DFT results

According to HSE, the W-Co-Cu compound WCo2Cu [#139] (cell parameters taken from WRh2Cu) has a calculated band gap of 0.00 eV.
According to GGA-PBEsol, magnesium cadmium telluride (MgCd3Te4) [#160] has a calculated band gap of 0.93 eV.
According to rVV10, manganese cobalt selenide (MnCoSe2) [#115] (remark: doubtful) has a calculated band gap of 0.00 eV.
According to HSE, Si5C3 [#121] (uniaxial [001] strain of +3%) has a calculated band gap of 0.92 eV.
According to DFT-LDA, NaCl-type SnAs (under 2 GPa pressure) has a calculated band gap of 0.00 eV.
According to GGA-PBEsol, indium gallium sulfide (In5GaS8) [#82] (uniaxial [110] strain of -1%) has a calculated band gap of 0.00 eV.
According to HSEsol+SOC, the Hf-Pd-Ag compound Hf2Pd3Ag [#99] (uniaxial [001] strain of -0.5%) has a calculated band gap of 0.00 eV.
At the GGA-PBEsol level, the V-Nb-Mo compound VNbMo6 [#38] shows a calculated band gap of 0.00 eV.
Experiment gives unstrained MoC (phase not stated) a band gap of 0 eV (a metal, no gap). According to DFT-LDA, WC-type MoC (+2% equibiaxial strain in (10-10)) has a calculated band gap of 0.00 eV.
According to r2SCAN+rVV10, the Sr-Mg-Bi compound SrMg5Bi4 [#164] has a calculated band gap of 0.51 eV.
Experiment gives unstrained Zr3N4 (cubic (c-Zr3N4), I-43d) a band gap of 1.6 eV. According to DD-RSH-CAM, c-Zr3N4 (+0.5% equibiaxial strain in (110)) has a calculated band gap of 1.52 eV.
At the HSE level, magnesium vanadium germanide (MgVGe) [#129] (under 4 GPa pressure) shows a calculated band gap of 0.00 eV.